Calculated properties

Q: What does HSE06 on r²SCAN+rVV10 geometries give for an m-Hf0.5Zr0.5O2 (-101) slab in vacuum (P21/c, 8 cation layers) (Hf/Zr alternating plane by plane, εxx = εyy = -1.5%, unpassivated) (remark: not checked against measurements)?
A: The surface energy (mean of both faces, relative to the equally strained crystal) is 1.37 J/m², the energy relative to the bulk monoclinic (P21/c) phase without strain is 375.9 meV per cation, the energy of the equally strained crystal that it was cut from relative to the bulk monoclinic (P21/c) phase without strain is 11.9 meV per cation and the magnitude of the difference between its faces' vacuum levels is 0.01 eV.

Q: What does one-shot HSE06 on r²SCAN+rVV10 orbitals and geometries give for a free-standing HfO2 slab (parent phase: polar orthorhombic Pca21, orientation: (111), cation layers: 5) (Ps along c, 1 × (F⁻ adsorbed on the + face, F replacing O on the − face) per cell of area 45 Å²) (remark: not checked against measurements)?
A: The surface energy (mean of both faces, relative to the crystal and free HF and H2O at 0 K) is 0.79 J/m², the energy relative to the bulk monoclinic (P21/c) phase and free HF and H2O at 0 K is 292.3 meV per cation, the energy of the crystal that it was cut from relative to the bulk monoclinic (P21/c) phase is 71.9 meV per cation, the energy change from the bare film (per pair of charges put on the faces, taking up HF and giving off H2O, negative if favorable) is -3.199 eV and the change in ionisation energy from the bare film (from the bulk band edge, mean of both faces) is 0.21 eV.

Q: What does one-shot HSE06 on r²SCAN+rVV10 orbitals and geometries give for an m-ZrO2 (100) slab in vacuum (P21/c, 12 cation layers) (zero adsorbate coverage) (remark: not checked against measurements)?
A: The surface energy (mean of both faces) is 1.63 J/m² and the energy relative to the bulk monoclinic (P21/c) phase is 234.1 meV per cation.

Q: What does PBEsol on r²SCAN+rVV10 geometries give for a free-standing (100) film of 6 cation layers cut from brookite (Pbca) TiO2 (indexed on a 9.2 × 5.4 × 5.1 Å cell, in-plane lattice relaxed, with areas as cut, bare) (remark: not checked against measurements)?
A: The surface energy (mean of both faces) is 0.95 J/m² and the magnitude of the difference between its faces' vacuum levels is 0.00 eV.

Q: What does optB88-vdW//rev-vdW-DF2 give for NbSi2(10-11) (No. 181) (outer planes as cut: Si/Si/Si/Si at depths of 0.0/0.6/0.7/1.3 Å) (remark: not checked against measurements)?
A: The surface energy (at mid-range chemical potentials) is 2.08 J/m².

Q: What does LDA on r²SCAN+rVV10 geometries give for a free-standing rutile (P42/mnm) SnO2(100) slab with 5 cation layers (zero adsorbate coverage) (remark: not checked against measurements)?
A: The surface energy (mean of both faces) is 1.53 J/m², the energy relative to the bulk rutile (P42/mnm) phase is 582.1 meV per cation and the magnitude of the difference between its faces' vacuum levels is 0.00 eV.

Experimentally, Mo (bcc, Im-3m) has a mean surface energy of 2.2 J/m².
Q: What does PBEsol give for Mo(433) (No. 229) (stepped surface with (211) terraces, unreconstructed) (remark: not checked against measurements)?
A: The surface energy is 3.39 J/m².

Task: estimate the r²SCAN+rVV10 result for a free-standing (110) film of 3 cation layers cut from rock salt (Fm-3m) AlN (bare) (remark: not checked against measurements; unsure, as the film's gap is nearly or fully closed in r2SCAN+rVV10).
Answer: surface energy (mean of both faces) 4.12 J/m², energy relative to the bulk wurtzite (P63mc) phase 2258.4 meV per cation and magnitude of the difference between its faces' vacuum levels 0.00 eV